First-principles data

We ran ωB97X-D3(BJ) on the gas-phase ligand exchange PtH2(MeCp)(CH3) + AlH3 → PtH3(MeCp) + AlH2(CH3) and found that its entropy of the singlet transition state for step 2 of 2 relative to the separated reactants at 298 K and 1 bar is -154.1 J/(mol K) and its ZPE(TS) − ΣZPE(separated reactants) for step 2 of 2 on the singlet path is 7.1 kJ/mol.
When the gas-phase reaction between Ni(acac)2 and SiCl₄ that forms Ni(acac)Cl and SiCl₃OC(CH₃)(CHC(CH₃)(O)) (acac: acetylacetonate) is calculated with ωB97X-D3(BJ) (remark: a ground state's spin is unsure), the entropy of the transition state of step 1 in the 2-step triplet path relative to the isolated reactants at 298 K and 1 bar is -188.8 J/(mol K) and the zero-point part of the transition-state enthalpy, triplet route, step 1 of 2, relative to infinitely separated reactants is 3.9 kJ/mol.
When the gas-phase ligand exchange Mo(CH2CHCH2)Cp(CO)2 + BCl3 → MoCpCl(CO)2 + BCl2CH2CHCH2 is calculated with ωB97X-D3(BJ), the entropy of the singlet transition state for step 2 of 2 relative to the separated reactants at 298 K and 1 bar is -166.9 J/(mol K) and the ZPE(TS) − ΣZPE(separated reactants) for step 2 of 2 on the singlet path is 2.4 kJ/mol.
When the ligand swap between (cod)Pt(CH₃)₂ and SiH₂I₂ in the gas phase, forming (cod)Pt(CH₃)I + SiH₂ICH₃ (cod: 1,5-cyclooctadiene) is calculated with ωB97X-D3(BJ), the entropy of the singlet transition state for step 1 of 2 relative to the separated reactants at 298 K and 1 bar is -198.3 J/(mol K) and the ZPE(TS) − ΣZPE(separated reactants) for step 1 of 2 on the singlet path is 7.7 kJ/mol.
When the exchange reaction Co(CH₂CHCH₂)(CO)₃(g) + BCl₃(g) → CoCl(CO)₃(g) + BCl₂CH₂CHCH₂(g) is calculated with ωB97X-D3(BJ) (ωB97X-V for some structures), the entropy of the singlet transition state for step 2 of 2 relative to the separated reactants at 298 K and 1 bar is -174.8 J/(mol K) and the ZPE(TS) − ΣZPE(separated reactants) for step 2 of 2 on the singlet path is 2.9 kJ/mol.
When the gas-phase ligand exchange BBr3 + Al(CH3)2Cl → BBr2Cl + Al(CH3)2Br is calculated with ωB97X-D3(BJ), the entropy of the singlet transition state for step 2 of 2 relative to the separated reactants at 298 K and 1 bar is -174.4 J/(mol K) and the ZPE(TS) − ΣZPE(separated reactants) for step 2 of 2 on the singlet path is 2.6 kJ/mol.